compound & space group & system & method & result \\
\hline
Mg$_5$O$_6$H$_2$ & P-3m1, #164 & - & DFT-HSE06 & calculated single-layer band gap 3.82 eV \\
2H-molybdenum disulfide & - & substitutional germanium on the molybdenum site & r2SCAN+rVV10 with HSE06 band edges & N$_{unpaired}$ (q = -1) 1; N$_{unpaired}$ (q = -2) 0.00 \\
(01-12)-oriented Al$_7$Ag$_2$LaCa$_2$ surface & R-3m, #166 & terminated by AgAl$_2$ over Ca & DFT-r2SCAN & surface relaxation Δz of the outer Ag atoms (relative to the slab center, outward positive) -0.04 Å; surface relaxation Δz of the outer Al atoms (relative to the slab center, outward positive) -0.12 Å \\
(100)-oriented Gd$_2$Ba$_2$O$_5$ surface & P4mm, #99 & terminated by Gd$_2$O$_3$ over Ba$_2$O$_2$, from the bulk band edges & DFT-r2SCAN & EA 1.31 eV \\